Calculated properties

Calculations on Si: silicon with 3 Si added, structure ebdbef with PBEsol yield a ΔE vs. initial structure of -0.57 eV.
Calculations on HfO2: polar orthorhombic HfO2 with 2 O, 1 Zr and 2 H added, and 1 Hf removed, in charge state +2, structure e2c717 with PBEsol yield a ΔE vs. initial structure of -1.16 eV.
Calculations on SiO2: α-quartz with 2 C and 1 N added, and 2 O removed, in charge state +1, structure cce59e with DFT (r2SCAN) yield a ΔE vs. initial structure of -6.29 eV.